When the reaction Rh(Cp)* → Rh(cyclo[CCHCHCHCH])* + H* on Si-terminated MnP-type RhSi(011) (axes b < a < c) is calculated with rev-vdW-DF2 (remark: this method missed its lab check; the barrier may be too low, as DFT didn't follow the whole path), the activation barrier from the adsorbed reactant is 1.66 eV.
We ran PBE0-D3(BJ) on gaseous Ni(CO)3 and found that its Ni-C distance (centre to ligand) is 1.783 Å, its intrinsic atomic orbital charge on the central Ni is 0.48 e and its Bader charge on the central Ni is 0.46 e.
When one Cl2 molecule in densified amorphous SiO2 is calculated with rev-vdW-DF2 on r2SCAN+rVV10 geometries (remark: not checked against measurements; the glass is a bond-switching model; for the intact gas, which may also react with the glass), the solution energy at the lowest site (from the free gas, negative if bound, median over 5 cells) is 0.42 eV.
We ran LAK on r2SCAN geometries on a Zn atom (bonded to 4 O; 2.42 Å from the defect) at an O vacancy holding one H (charge -1; as H on metal; the missing O was bonded to 1 Ga and 3 Zn; nearest metals Ga at 1.5 Å, Zn at 1.7 Å, Zn at 1.8 Å, Zn at 2.0 Å and Ga at 3.3 Å) in gallium zinc oxide (amorphous, 1 Ga per 1 Zn) (remark: such values missed their lab check; a learned potential made the glass; metals trap two of the electrons, and in HSE06 such forms are almost never as stable as charge +1) and found that its quadrupole coupling C_Q of ⁶⁷Zn is 20.7 MHz.
When I4/mmm Pt2Si(112) under a thin melt-quenched Al2O3 layer (layer of 51 atoms per nm², mean of 2 samples, 137 Å² surface cell) is calculated with r2SCAN meta-GGA (remark: not checked against measurements; a learned potential made the layer), the fraction of reflected electrons that keep their in-plane wavevector is 0.45 and the fraction of electrons reflected into another band is 0.36.
We ran HSE06 hybrid DFT on N on O's site in amorphous In-Zn oxide (In:Zn = 1:2) (at an O site originally bonded to Zn at 1.92 Å, Zn at 1.99 Å, Zn at 2.06 Å, In at 2.28 Å, Fermi level at the conduction band minimum, against ½N2 and ½O2) (remark: a learned potential made the glass; not checked against measurements, and a related check on crystals missed; one site in one model) and found that its formation energy (charge +1) is 4.34 eV and its formation energy (charge -1) is 3.96 eV.
We ran r2SCAN meta-GGA on In on Si's site with added H near the interface of HfO2/SiO2 on Si0.75Ge0.25(001) strained to Si (3.0 Å into the Si0.75Ge0.25 from interface 1, the upper (001) face of Si0.75Ge0.25 against SiO2) (remark: one site in one model; not checked against measurements) and found that its binding energy (positive if bound) relative to interstitial H 6.6 Å into the Si0.75Ge0.25 (Fermi level at the VBM of Si0.75Ge0.25) is 1.00 eV, its binding energy (positive if bound) relative to interstitial H 6.6 Å into the Si0.75Ge0.25 (Fermi level at mid-gap of Si0.75Ge0.25) is 1.08 eV and its binding energy (positive if bound) relative to interstitial H 6.6 Å into the Si0.75Ge0.25 (Fermi level at the CBM of Si0.75Ge0.25) is 0.53 eV.
When polar orthorhombic (Pca21) HfO2 with Sm on 6.25% of the cation sites and compensating vacancies on 1.56% of the O sites (stress-free, one quasi-random Hf30Sm2O63 cell) is calculated with GGA-PBEsol (remark: not checked against measurements), the Hill bulk modulus is 208 GPa and the Hill shear modulus is 102 GPa.
When S incorporated on the O sublattice (S(O)) in InGaZnO4 (#10) (Ga and Zn ordered in rows, charge +1, spin 1/2, on the O site with 2 Ga and 2 Zn at a mean 2.03 Å, about Cs symmetry, nucleus: O with 2 Ga at 1.89 Å and 1 Zn at 2.02 Å, 2.92 Å from the atom with the most spin) is calculated with DD-PBE0 on HSE06 geometries (remark: this charge is never the stable one), the isotropic ¹⁷O hyperfine coupling a is -15.0 MHz, the axial ¹⁷O hyperfine coupling b (A∥ = a + 2b) is -6.44 MHz, the quadrupole coupling eQVzz/h of ¹⁷O is 6.16 MHz and the net spin on the atom (in its Voronoi cell) is 0.036 electrons.
We ran optB88-vdW//rev-vdW-DF2 on TaH2(NH3)Cp2 adsorbed on N-terminated ε-TaN(10-11) (remark: the same calculation in rev-vdW-DF2 missed its lab check) and found that its formation energy (against Ta(s), CH4(g), NH3(g) and H2(g)) is 6.62 eV.
We ran B2GP-PLYP-D3(BJ)//ωB97X-D3(BJ) on the gas-phase dissociative electron attachment e⁻ + SiMe3Et → SiMe2Et⁻ + CH3 (remark: not checked against measurements) and found that its thermochemical threshold energy at 0 K is 3.02 eV.
We ran LAK ΔSCF on r2SCAN geometries on an O atom (of a hydroxyl; neighbours Zn at 2.06 Å (which has 4 O), In at 2.21 Å (5 O), In at 2.37 Å (5 O); H at 0.990 Å; 0.99 Å from the defect) at interstitial H (charge -1; as a hydroxyl; nearest metals Zn at 2.3 Å, Zn at 2.4 Å, Ga at 2.5 Å, In at 2.7 Å and In at 3.0 Å) in amorphous phase of In-Ga-Zn-O with 1:2:1 cation stoichiometry (remark: a learned potential made the glass; metals trap two of the electrons, and in HSE06 such forms are almost never as stable as charge +1; without the cell's charged background, about 0.2 eV higher per unit of positive charge) and found that its core-level O 1s binding-energy shift (relative to its element's mean in the defect-free film) is 0.72 eV.
When adsorbed SiCl2CH3 on Ni(111) is calculated with rev-vdW-DF2, the net Bader charge on the adsorbate is 0.00 e, the work function change on adsorption (one adsorbate per 0.85 nm²) is -0.49 eV and the highest harmonic wavenumber of the adsorbate is 3033 cm-1.
When Sb on Ta's site at the top of the slip by 1/2[1-11] on (110) in Ta (Im-3m) is calculated with RPBE on r2SCAN geometries (remark: not checked against measurements), the segregation energy (on the site nearest the fault plane, negative if bound) is -0.197 eV.
When the Mg–vacancy complex (Mg(Hf)–V(O)) in monoclinic HfO2 (#14) (charge +1, spin 1/2, on the O site with 3 Hf at a mean 2.08 Å, about C1 symmetry, nucleus: Hf with 7 O at 2.04 to 2.26 Å, 4.62 Å from the atom with the most spin) is calculated with HSE06 hybrid DFT (remark: this charge is never the stable one; the isotropic part lacks core polarization), the isotropic ¹⁷⁷Hf hyperfine coupling a is 2.83 MHz and the axial ¹⁷⁷Hf hyperfine coupling b (A∥ = a + 2b) is 0.96 MHz.
We ran optB88-vdW//rev-vdW-DF2 on adsorbed CH2CCHCCH on Mo(111) (remark: the same calculation in rev-vdW-DF2 missed its lab check) and found that its adsorption energy (negative if bound) is -4.93 eV and its formation energy (against CH4(g) and H2(g)) is 4.30 eV.
We ran r2SCAN meta-GGA on an O atom in an interstitial site of the asymmetric 70° (10 -6 -4 1)/(8 -6 -2 -9) GB in hcp Ru (site ranked 26 of 137 from the most stable by a learned potential, 0.99 solute atoms per nm²) and found that its shortest O-Ru distance is 1.98 Å, its Bader charge of the O solute is -0.99 e and its Voronoi volume of the O solute is 11.4 Å³.
We ran scalar-relativistic r2SCAN on a pair of neutral Ar and Lu atoms in vacuum (lowest electronic state found, spin-unrestricted) and found that its net number of unpaired spins (0.3 Å apart) is 1, its net number of unpaired spins (0.35 Å apart) is 1, its net number of unpaired spins (0.4 Å apart) is 1, its net number of unpaired spins (0.45 Å apart) is 1, its net number of unpaired spins (0.5 Å apart) is 1 and its net number of unpaired spins (0.6 Å apart) is 1.
When the aqueous cleavage of the Si-Ge bond of SiHF2-GeH3 (a cluster model of SiGe) by HF2⁻ (3 further explicit waters, etchant at 1 mol/L, associative path) is calculated with LC-ωPBE-D3(BJ)/SMD//B3LYP-D4 (remark: this method missed its lab check), the Gibbs energy of the product complex relative to the separated reactants (25 °C) is -115.4 kJ/mol.
We ran HSE06 hybrid DFT on an O atom (bonded to 2 Si at 1.61 to 1.62 Å with an angle of 122°; 5.9 Å into the amorphous SiO2 from the interface) in a stack of SiO2 on InGaZnO4 (both amorphous, model 2) (remark: one small model of the interface) and found that its intrinsic-atomic-orbital (IAO) charge of O (ground state) is -0.93 e.
When the reaction of the H2PO4⁻ anion with SiF3–OSiH3 (model compound for SiO2) that cleaves the Si–O linkage in water (3 further explicit waters, etchant at 1 mol/L, associative path) is calculated with r2SCAN-D4/SMD//B3LYP-D4 (remark: this method missed its lab check), the Gibbs energy barrier at 25 °C (largest rise from the reactants or any minimum reached first) is 29.8 kJ/mol and the log10 of the Eyring rate per bond in s⁻¹ (25 °C, 1 mol/L of etchant) is 7.6.
We ran RPBE//r2SCAN+rVV10 on the reaction HCl(g) → Cl(surface) + 1/2 H2(g) on clean Pd(110) surface after uptake of 18.7 Cl atoms/nm² (0.86 nm² cell) (remark: r2SCAN+rVV10 missed its lab check; a rebuilt layer, which a real surface needn't reach; its electronic state is in doubt; r2SCAN+rVV10's magnetism here may be an artefact) and found that its mean reaction energy (from zero up to this coverage) is 0.14 eV.
When the reaction Ni(Cp)* → Ni(cyclo[CCHCHCHCH])* + H* on Al/Ni-terminated NiAl(110) is calculated with optB88-vdW//rev-vdW-DF2 (remark: the same calculation in rev-vdW-DF2 missed its lab check), the activation barrier from the adsorbed reactant is 1.97 eV.
We ran DLPNO-CCSD(T)/CBS//B3LYP-D4 plus ωB97M-V/SMD solvation on the reaction H3PO4 + Ge(OH)3(OGeF3) → P(O)(OH)2(OGeF3) + Ge(OH)4 in aqueous solution (undissociated molecules at 1 mol/L in pure water, no explicit solvent) (remark: checked against only a few measurements) and found that its Gibbs energy of reaction at 25 °C is 15.6 kJ/mol.